With PET-OMat-S (machine-learned potential), we obtain for the (0 0 1) facet of trogtalite (CoSe<sub>2</sub>) (8.8 Å thick) a surface energy σ of 0.32 J m-2.
Calculations on the (0 1 0) facet of Pb<sub>6</sub>SSe<sub>5</sub> [C2/m] (19.7 Å thick) with MACE-MPA-0 (machine-learned potential) yield a surface energy σ of 0.28 J m-2.
Calculations on the (11-20) facet of GaAlNP [R3m] (3.5 Å thick) with r2SCAN (remark: doubtful: it includes the strain energy of another functional's geometry) yield a surface energy σ of 0.51 J m-2.
Calculations on the (11-20) surface of CaBe2CS [P3m1] (6.9 Å film) with PBE yield a surface energy σ of 0.55 J m-2.
With optB88-vdW, we obtain for the (11-20) facet of ordered Hf<sub>0.5</sub>Zr<sub>0.5</sub>N [P-6m2] (4.7 Å thick) (remark: doubtful: it includes the strain energy of another functional's geometry) a surface energy σ of 2.81 J m-2.
With MACE-MPA-0 (machine-learned potential), we obtain for the (11-20) facet of PtCoOSe [R3m] (7.9 Å thick) a surface energy σ of 0.17 J m-2.
With PBEsol, we obtain for the (1 1 0) facet of ordered Ti<sub>0.5</sub>Zr<sub>0.5</sub>N [P4/mmm] (8.8 Å thick) a surface energy σ of 1.48 J m-2.
With PET-OMat-S (machine-learned potential), we obtain for the (1 1 0) facet of CoCuAs<sub>4</sub> [P-1] (5.8 Å thick) a surface energy σ of 0.38 J m-2.